Simulation summary

Crystal  Space group  Case  Theory  Remark  Result
CoAuCu2Sn4  P3m1  In substituting for Sn (next to 3 Co and 3 Cu), 25% In  DFT (PBE)  doubtful  change in volume per atom 0.438 %
rhombohedral GaTlZnO4  R3m, rhombohedral  nitrogen-for-oxygen substitution (next to 1 Ga), 1 in 16  PBE+D4  doubtful: it includes the strain energy of another functional's geometry  substitution energy 4.37 eV